GeSi6C6Sn [Cm], neutral Li interstitial, 42-atom cell, from the pure elements
functional: OFR2
remark: doubtful: it includes the strain energy of another functional's geometry
ΔE_f: 1.33 eV